DFT results

Within r2SCAN meta-GGA, a Pb-for-Mo substitution (Pb_Mo) in tetragonal barium molybdate (1 in 4) is found to have a substitutional energy of 10.16 eV.
Within r2SCAN meta-GGA, Si substituting for Al (site 3 of 3) in Au8Al3 [R-3c] (1 in 12) is found to have a substitutional energy of 1.70 eV.
Within MACE-MPA-0+D3(BJ) (machine-learned potential), a Fe-for-Mn substitution (Fe_Mn) in HgMnCd2Te4 [Pmm2, #25] (1 in 4) is found to have a substitutional energy of 0.96 eV.
Within GGA-PBEsol, a Mo-for-Zr substitution (Mo_Zr) (site 3 of 3) in Zr3HfC2N2 [Pmm2, #25] (1 in 12) is found to have a substitutional energy of 2.41 eV.
Within optB88-vdW, a Nb-for-Ta substitution (Nb_Ta) in Pd2RuTa [P4/mmm, #123] (1 in 8) (remark: doubtful: it includes the strain energy of another functional's geometry) is found to have a substitutional energy of 0.23 eV.
Within r2SCAN+D3(BJ), a P-for-Se substitution (P_Se) (site 2 of 5) in Pt5SSe5Te4 [P3m1, #156] (1 in 15) is found to have a substitutional energy of 0.21 eV.
Within r2SCAN+rVV10, a Pt-for-Ni substitution (Pt_Ni) in Ni3NbSe4 [P-43m, #215] (1 in 12) is found to have a substitutional energy of 0.44 eV.
Within SCAN+rVV10, Lu substituting for Mg (2-fold site) in MgB7 [C2/m] (1 in 8) (remark: doubtful: it includes the strain energy of another functional's geometry) is found to have a substitutional energy of -1.08 eV.
Within optB88-vdW, a P-for-O substitution (P_O) (site 7 of 7) in CsHS2O7 [P-1, #2] (1 in 28) (remark: doubtful: it includes the strain energy of another functional's geometry) is found to have a substitutional energy of 3.65 eV.
Within GGA-PBEsol, a N-for-O substitution (N_O) in SrIn2O4 (strontium indate) [Fd-3m, #227] (1 in 16) is found to have a substitutional energy of 5.03 eV.
Within GGA-PBEsol, a Br-for-F substitution (Br_F) (2-fold site) in YSrF5 [C2/c, #15] (1 in 20) is found to have a substitutional energy of 3.70 eV.
A Lu-for-Y substitution (Lu_Y) in fergusonite yttrium niobate (1 in 4) was studied in HSE06 hybrid DFT (remark: doubtful: it includes the strain energy of another functional's geometry), where its substitutional energy equals 0.35 eV.